Crystal  Space group  Theory  Result
CuHgUI₆  C2  r2SCAN+rVV10  DOS at the Fermi level 0.17 per eV per atom
NaAu(CN3S2)2·3H2O  P-1  r2SCAN+SOC  spin splitting of the valence band 0.00 meV; valence-band spin-splitting coefficient α 0.00 eV Å; spin splitting of the conduction band 0.00 meV; CB spin-splitting coefficient α 0.00 eV Å
Co₂GaAl  P4/mmm  r²SCAN  absorptive part of the interband relative permittivity at 3 eV 8.6; absorptive part of the interband relative permittivity at 5 eV 9.3
YScCu₂As₄  P4mm  r²SCAN  per-atom electron population of the occupied Y(4d) states 2.2; per-atom electron population of the occupied Sc(3d) states 1.9; band center ε_3d − EF of occupied Sc states -2.45 eV; per-atom electron population of the occupied Cu(3d) states 9.7; band center ε_3d − EF of occupied Cu states -3.09 eV; per-atom electron population of the occupied As(4s) states 1.6
HgNp2I6  P-31m  r2SCAN+rVV10  mean Hg Bader volume 42.4 Å^3; mean Np Bader volume 23.7 Å^3; mean I Bader volume 53.5 Å^3
TaPd₃Au₄  C2/m  r²SCAN  ⟨q_Bader⟩(Ta) 1.67 e; ⟨q_Bader⟩(Pd) -0.18 e; ⟨q_Bader⟩(Au) -0.28 e
Co2TaTe6  C2/m  r2SCAN+rVV10  CIELAB lightness L* 73; CIE a* 1; CIELAB b* (+ yellow, − blue) 3; C* (CIELAB color) 3
dysprosium gallium garnet  Ia-3d  r²SCAN  mean Dy Bader volume 12.9 Å^3; mean Ga Bader volume 8.0 Å^3; mean O Bader volume 12.7 Å^3